Simulation summary

Q: What does r2SCAN ΔSCF on r2SCAN+rVV10 geometries give for a C atom (in C12H34N4Zr; bonded to 2 H, N and C; one of 4 alike) of reacted Zr(NEtMe)4 (turned into C12H34N4Zr (with H2 from the slab, on O)) on α-cristobalite SiO2(101) with 4.9 Q³ silanols/nm² (surface coverage 0.61 nm⁻²) (remark: its lab check passed, but had no case like this; other products may be lower)?
A: The core-level C 1s binding energy (from the vacuum level of the adsorbate-free surface, calibrated to one measured line) is 291.74 eV.